Simulation summary

RuCoIrSi6 (P3m1) was studied in PET-OMat-S (machine-learned potential), where its compression modulus equals 165 GPa. Within PET-OMat-S (machine-learned potential), the Hf-Sn compound HfSn₂ (P6₂22) (-1.2% biaxial strain in the (0001) plane) is found to have a mean atomic volume of 22.4 Å3/atom.